rhombohedral ordered Cd0.5Zn0.5Se0.5Te0.5 [R3m], uniaxially strained by +1% along [1-100] | DFT-PBEsol | computed min. direct gap: 0.609 eV
tetragonal ordered Sc0.5Al0.5N [P4/mmm] | GW (G0W0 from PBEsol) | computed min. direct gap: 1.845 eV
TaVO5 [Pmm2], +3% shear strain between [010] and [001] | DFT-r2SCAN | computed min. direct gap: 1.530 eV
trigonal ordered Cd0.75Zn0.25Se [P3m1] | HSE06@PBE | computed min. direct gap: 1.354 eV
monoclinic GeC5Si2 [Cm], uniaxially strained by +1% along [100] | HSE06@PBE | computed min. direct gap: 2.606 eV
trigonal ordered HgS0.25Se0.75 [P3m1], at the lattice parameters of Cd4SSe3 | r2SCANh (remark: doubtful: the k-mesh, or the interpolation on it, may be too coarse) | computed min. direct gap: 0.253 eV
monoclinic HfGe2SiO8 [C2/m] | DFT-r2SCAN | computed min. direct gap: 3.072 eV
KScO2 [R-3m], +1.6% biaxial strain in the (0001) plane, other dimensions held | DFT-PBE | computed min. direct gap: 4.034 eV
orthorhombic Al3P2As [Imm2], -2.25% [001] uniaxial strain, lateral dimensions fixed | GW (G0W0 from PBE) | computed min. direct gap: 2.284 eV
triclinic ordered Si0.5Ge0.5O2 [P1], at a pressure of 4 GPa | PBE0@PBE | computed min. direct gap: 7.032 eV
rhombohedral GeSb2S4 [R3m] | HSEsol | computed min. direct gap: 0.350 eV
orthorhombic ordered Zr0.5Ti0.5NBr [Pmm2], at the lattice parameters of ZrTiN2Cl2 | PBE+D3(BJ) | computed min. direct gap: 0.999 eV